DFT results

We ran GGA-PBEsol on MgGeN2 [P3m1, trigonal] (ε_biax = -2.25% in the (0001) plane) and found that its energy relative to the unstrained structure is 13.59 meV atom⁻¹ and its average in-plane stress (tensile positive) is -7.931 GPa.
We ran GGA-PBEsol on Au4InSb [C2, monoclinic] and found that its ⟨d⟩ from the Sb site to its 12 NNs is 3.245 Å.
We ran rev-vdW-DF2 on Ge2Sb4Se3Te5 [R3m] and found that its unit-cell parameter a is 4.189 Å, its cell length c is 80.51 Å, its mass density is 6.138 g/cm³ and its mean NN distance is 2.919 Å.
We ran r²SCAN on SnGeSi6 [R3m] (+3.6% biaxial strain in the (0001) plane) (remark: without LO-TO splitting) and found that its highest-frequency Γ mode without LO–TO splitting is 468 cm⁻¹.
When LaY2TiO6 [P3m1, trigonal] is calculated with HSEsol, the magnetization M is 0.1 Bohr magnetons per atom.
When a sheet of SnBiInTe4 (in-plane strain: +1.5%, biaxial) is calculated with GGA-PBE, the hole effective mass (harmonic mean over directions) is 0.247 m_e, the energy relative to the unstrained structure is 2.545 meV atom⁻¹ and the average in-plane stress (tensile positive) is 1.278 N/m.
We ran PBE+D3(BJ) on TiReS3Se [P3m1, trigonal] (ε_biax = -1% in the (0001) plane) and found that its average volume per atom is 18 Å³ per atom.
We ran GGA-PBEsol on Zr2CN [R-3m] (-1.5% biaxial strain in the (0001) plane) and found that its electronic density of states near the Fermi level (within about 0.2 eV) is 0.252 states/eV per atom, its Fermi velocity averaged over the Fermi surface is 8.115 10⁵ m/s, its energy relative to the unstrained structure is 9.352 meV atom⁻¹ and its average in-plane stress (tensile positive) is -8.215 GPa.
When vacancy-ordered double perovskite Cs2PtCl6 [Fm-3m] (-0.75% biaxial strain in the (001) plane) is calculated with GGA-PBEsol, the mass density is 4.258 g/cm³, the mean NN distance is 2.603 Å, the shortest Cl–neighbor distance in the first coordination shell is 2.322 Å, the maximum first-shell bond length around chlorine is 2.322 Å and the (001) out-of-plane strain is 0.631 %. When unstrained Cs2PtCl6 (Fm-3m) is measured, the density is 4.197 g/cm³.
We ran GGA-PBE on ScIrCo [Pnma, orthorhombic] and found that its average volume per atom is 16 Å³ per atom.
When FeCoNi2 [Pmm2, orthorhombic] is calculated with WC, the magnetization M is 1.4 Bohr magnetons per atom.
We ran GGA-PBE on Ru3Nb2N5 [R-3m, rhombohedral] (cell parameters taken from Ti3Nb2N5) and found that its mean NN distance is 2.085 Å and its ⟨d⟩ from the Ru site to its 6 NNs is 2.139 Å.
We ran HSE06@PBE on Ga4TeSeS2 [P3m1] and found that its calculated min. direct gap is 1.006 eV.
When SrMn2As2 [P-3m1, trigonal] is calculated with MACE-MPA-0 (machine-learned potential), the ΔEf is -0.5 eV/atom.
When Pb2CuN2 [I4/mmm, tetragonal] is calculated with GGA-PBEsol, the mass density is 10.18 g/cm³, the mean NN distance is 2.043 Å, the unit-cell parameter a is 3.721 Å, the cell length c is 11.92 Å and the ⟨d⟩ from the Cu site to its 2 NNs is 1.824 Å.
When MgZnCl4 [C2/m, monoclinic] is calculated with HSE06@PBE, the calculated band-gap energy is 5.9 eV.
We ran PBE0@PBE on a sheet of InGaSSe (in-plane strain: -1%, biaxial) and found that its calculated band-gap energy is 3.3 eV.
When La3MnBr3 [Pm-3m, cubic] (spins antiparallel between neighbouring (111) planes) is calculated with GGA-PBE, the magnetization M is 0.0 Bohr magnetons per atom.
When SnSi3O8 [Fmm2, orthorhombic] is calculated with PBE+rVV10L, the calculated band-gap energy is 3.3 eV.
When Ni3Au2Cd3 [Pmmm] is calculated with GGA-PBE, the calculated band-gap energy is 0.0 eV.
When Ga2InP2As [Imm2, orthorhombic] is calculated with PET-OMat-S (machine-learned potential), the average volume per atom is 24 Å³ per atom.
We ran HSE06@PBE on LiZnPO4 [I-4, tetragonal] (-2% [001] uniaxial strain) and found that its calculated min. direct gap is 7.162 eV.
We ran GFN1-xTB (tight binding) on In6P5As [Cm, monoclinic] and found that its Debye temperature derived from elastic moduli is 249.2 K.
We ran MACE-MPA-0 (machine-learned potential) on CdS [P63mc, hexagonal] and found that its ΔEf is -0.6 eV/atom. In experiments on CdS (greenockite, P63mc), the formation enthalpy is -161.9 kJ/mol, or -0.839 eV/atom (298.15 K).